[harmonic transition-state theory on r2SCAN+rVV10//rev-vdW-DF2] CH3C(CH)NC(CH3)(O)NC(CH2)CH2(a) → CH3C(CH)NC(CH3)O(a) + CH2C(CH2)N(a) on the copper (111) surface (remark: the same calculation in rev-vdW-DF2 missed its lab check on barriers): log10 of the rate constant of the forward reaction in s⁻¹ at 200 °C = 9.0, log10 of the rate constant of the forward reaction in s⁻¹ at 300 °C = 9.8, log10 of the rate constant of the forward reaction in s⁻¹ at 400 °C = 10.3, log10 of the site-normalized backward rate constant in s⁻¹ at unit coverages, 300 °C = 5.0
[HSE] zinc-blende ZnSe, H_i center, global-minimum configuration found for each charge state (remark: not checked against measurements): lowest principal value of the elastic dipole tensor for q = -1, E_F = E_VBM (positive = expansive) = 0.2 eV, intermediate principal value of the elastic dipole tensor (positive = expansive) for charge state -1, Fermi level at the VBM = 1.9 eV, largest elastic dipole eigenvalue at charge -1, Fermi energy at the valence-band maximum (positive if the lattice expands) = 2.6 eV